## monoclinic O₂IF (Cc, monoclinic)
HSE06+BSE results
lowest direct exciton binding energy: 0.954 eV
E_opt (first bright exciton): 3.626 eV
n(589 nm) with excitonic effects: 2.121